Simulation summary

polar orthorhombic (Pca21) Hf0.5Zr0.5O2 with Mg on 3.12% of the cation sites and compensating vacancies on 1.56% of the O sites ((111) film at -3% biaxial strain, one quasi-random Zr16Hf15MgO63 cell) was studied in GGA-PBEsol (remark: not checked against measurements), where its orientationally averaged static dielectric constant, clamped cell equals 23.4, its film k value (static, out-of-plane, fixed strain) equals 25.4, its ⟨ε∞⟩ equals 5.26, its static dielectric tensor component ε11 at fixed strain, with 1 along the long axis a equals 19.7, its εb at fixed strain (static) equals 24.1 and its κ along the polar axis c (static, fixed strain) equals 26.5.

Within LDA, polar orthorhombic (Pca21) Hf₀.₅Zr₀.₅O₂ with Gd on 6.25% of the cation sites and compensating vacancies on 1.56% of the O sites ((001) epitaxial film, +3% biaxial strain, alloy modeled by one Hf₁₅Zr₁₅Gd₂O₆₃ SQS) (remark: not checked against measurements) is found to have an orientationally averaged static dielectric constant, clamped cell of 26.4, a film k value (static, out-of-plane, fixed strain) of 27.0, a ⟨ε∞⟩ of 5.26, a static dielectric tensor component ε11 at fixed strain, with 1 along the long axis a of 22.1, an εb at fixed strain (static) of 30.2 and a κ along the polar axis c (static, fixed strain) of 27.0.

Hf-site co-substituted SrHfO₃ perovskite (1 Al + 1 Ta, 8-f.u. cell) (lowest arrangement found, stress-free, space group P-1, pseudocubic axes a ≤ b ≤ c, single domain at 0 K and fixed strain) was studied in LDA (remark: the same calculation in r2SCAN+rVV10 missed its lab check), where its average static dielectric constant equals 36.7, its εa(0) equals 34.6, its total (electronic + ionic) dielectric constant along b equals 37.6 and its total (ionic + electronic) dielectric constant in the c direction equals 37.9.

Within r²SCAN, P21/c HfO₂ co-doped with 6.25% Gd and 3.12% Ti on the cation sublattice, charge-compensated by vacancies on 1.56% of O sites (σ = 0, single SQS configuration, Hf₂₉Gd₂TiO₆₃) is found to have an orientationally averaged static dielectric constant, clamped cell of 18.0, a lowest eigenvalue of the clamped static dielectric tensor of 15.4, an intermediate principal value of the clamped static dielectric tensor of 18.4 and a largest eigenvalue of the static dielectric tensor at fixed strain of 20.1.

a perovskite superlattice with SrTiO₃ and SrHfO₃ layered parallel to the (111) plane (alternating 1 and 3 cation layers, zero-stress cell, space group P21/c, pseudocubic axes a ≤ b ≤ c, single domain, 0 K, constant strain) was studied in GGA-PBEsol (remark: not checked against measurements; omits the quantum motion that keeps real SrTiO3 non-polar), where its average static dielectric constant equals 45.0, its static dielectric constant perpendicular to the layers equals 40.3, its εa(0) equals 45.7, its total (electronic + ionic) dielectric constant along b equals 44.7 and its total (ionic + electronic) dielectric constant in the c direction equals 44.7.

Within r2SCAN+rVV10, HfO₂:Al,F (P21/c monoclinic) with 12.5% cation-site Al and 6.25% anion-site F (σ = 0, single SQS configuration, Hf₂₈Al₄O₆₀F₄) is found to have an orientationally averaged static dielectric constant, clamped cell of 16.8, a lowest eigenvalue of the clamped static dielectric tensor of 14.1, an intermediate principal value of the clamped static dielectric tensor of 17.3 and a largest eigenvalue of the static dielectric tensor at fixed strain of 19.0.

polar o-HfO₂ co-doped on the cation sublattice with Mg (6.25%) and Ta (12.5%) (σ = 0, single SQS configuration, Hf₂₆Ta₄Mg₂O₆₄) was studied in LDA, where its orientationally averaged static dielectric constant, clamped cell equals 22.1, its static dielectric tensor component ε11 at fixed strain, with 1 along the long axis a equals 19.8, its εb at fixed strain (static) equals 24.5 and its κ along the polar axis c (static, fixed strain) equals 22.1.

Within HSE06, monoclinic (P21/c) Hf0.5Zr0.5O2 with In on 18.8% of the cation sites and compensating vacancies on 4.69% of the O sites (stress-free, one quasi-random Hf13Zr13In6O61 cell) is found to have an orientationally averaged static dielectric constant, clamped cell of 16.9, a lowest eigenvalue of the clamped static dielectric tensor of 14.6, an intermediate principal value of the clamped static dielectric tensor of 17.5 and a largest eigenvalue of the static dielectric tensor at fixed strain of 18.5.

HfO₂:Sc (18.8 cat%) in the monoclinic P21/c phase with compensating V_O on 4.69% of sites (σ = 0, single SQS configuration, Hf₂₆Sc₆O₆₁) was studied in HSE06, where its orientationally averaged static dielectric constant, clamped cell equals 16.1, its lowest eigenvalue of the clamped static dielectric tensor equals 14.1, its intermediate principal value of the clamped static dielectric tensor equals 16.6 and its largest eigenvalue of the static dielectric tensor at fixed strain equals 17.8.

Within GGA-PBEsol, the polar o-phase of Hf₀.₅Zr₀.₅O₂ (Pca2₁) (σ = 0, single SQS configuration, Hf₁₆Zr₁₆O₆₄) is found to have an orientationally averaged static dielectric constant, clamped cell of 24.2, a static dielectric tensor component ε11 at fixed strain, with 1 along the long axis a of 21.3, an εb at fixed strain (static) of 26.8 and a κ along the polar axis c (static, fixed strain) of 24.6.

Ca/Ta co-doped tetragonal ZrO₂ (P42/nmc) with 3.12% Ca and 6.25% Ta on the cation sites (σ = 0, single SQS configuration, Zr₂₉Ta₂CaO₆₄) was studied in r²SCAN (remark: the same calculation in r2SCAN+rVV10 missed its lab check), where its orientationally averaged static dielectric constant, clamped cell equals 55.8, its lowest eigenvalue of the clamped static dielectric tensor equals 19.6, its intermediate principal value of the clamped static dielectric tensor equals 68.6 and its largest eigenvalue of the static dielectric tensor at fixed strain equals 79.2.

P21/c Hf₀.₅Zr₀.₅O₂ co-doped with 3.12% Gd and 3.12% Ga on the cation sublattice, charge-compensated by vacancies on 1.56% of O sites (σ = 0, single SQS configuration, Hf₁₅Zr₁₅GdGaO₆₃) was studied in r²SCAN, where its orientationally averaged static dielectric constant, clamped cell equals 19.0, its lowest eigenvalue of the clamped static dielectric tensor equals 16.3, its intermediate principal value of the clamped static dielectric tensor equals 19.7 and its largest eigenvalue of the static dielectric tensor at fixed strain equals 20.9.